Simulation summary

PET-OMat-S (machine-learned potential) predicts that Co₃PtB₂ (Fmm2, No. 42) has a lowest optical phonon frequency at Γ (imaginary shown as negative) of 28.24 cm-1.
DFT-LDA predicts that ScRhPtSn (I-4m2) (+4.5% biaxial strain in the (110) plane, other dimensions held) has an electronic DOS in a window of about ±0.2 eV centered on the Fermi energy of 0.598 states/eV per atom and a Fermi velocity averaged over the Fermi surface of 2.506 10⁵ m/s.